compound; case; functional; remark; result
diamond cubic Si; C(Si)–V(Si), total spin moment of 1 μB in the -1 charge state and 0 μB in the -2 charge state; HSE06 hybrid DFT; "the spin is unsure; such values missed their lab check"; "ΔE_rel at q = -1, initial geometry q = -2 0.28 eV; S (q = -1, from the q = -2 geometry) 17; effective mode energy in charge state -1, one-dimensional -1/-2 configuration coordinate 16 meV; ΔE_rel at q = -2, initial geometry q = -1 0.29 eV; S (q = -2, from the q = -1 geometry) 17; effective mode energy in charge state -2, one-dimensional -1/-2 configuration coordinate 17 meV"
low-density amorphous InGaZnO4 (4.75 g/cm³); "O atom (of a hydroxyl; neighbours Ga at 1.89 Å (which has 4 O), Zn at 2.02 Å (4 O); H at 0.966 Å; 0.97 Å from the defect) at an O vacancy holding two H (charge +2; as one H on metal and a hydroxyl; the missing O was bonded to 2 In and 1 Zn; nearest metals In at 2.0 Å, Zn at 2.5 Å, Zn at 2.8 Å, Zn at 3.7 Å and Ga at 4.0 Å)"; HSE06 on r2SCAN geometries; "such values missed their lab check; a learned potential made the glass; includes a lasting rearrangement of the glass"; "¹⁷O QCC (C_Q) -7.13 MHz; quadrupole asymmetry parameter η 0.68"